DFT results

r²SCAN+rVV10 run on oxygen vacancy near the Si4O5N2/Si(001) interface, 0.8 Å into the amorphous Si4O5N2 from interface 1, total charge 0, reaction: among the atoms of Si-Si + HF, a step that breaks F-H and forms Si-F and Si-H (remark: one path at one site in one model; an end point may not be fully relaxed; may include a change elsewhere in the stack; the path dips below its end; the products have a lower arrangement; not checked against measurements) finished: energy of the final state relative to the neutral site alone and HF in the gas = -2.79 eV